First-principles data

1. TiAs<sub>2</sub>O<sub>6</sub>F<sub>2</sub> [P-3]: GW (G0W0@HSE06) calculated band gap 6.46 eV
2. Zn<sub>2</sub>Hg<sub>2</sub>SnTe<sub>5</sub> [R3m]: PBE0-1/3 calculated smallest direct gap 1.771 eV
3. RbLuO<sub>2</sub> [R-3m]: PBEsol (remark: without LO-TO splitting) highest zone-center phonon 512 cm⁻¹
4. ZrTiN2 [P-6]: PBEsol formation energy -1.51 eV per atom